First-principles data

[LDA] w-ZnS:Mg with Mg at 4.17% of cation sites, cell and ions relaxed to zero stress, single Zn46Mg2S48 SQS cell (remark: not checked against measurements): static permittivity perpendicular to c (at fixed strain) = 8.41, static permittivity along c (at fixed strain) = 8.91, optical permittivity perpendicular to c = 5.99, optical permittivity along c = 6.12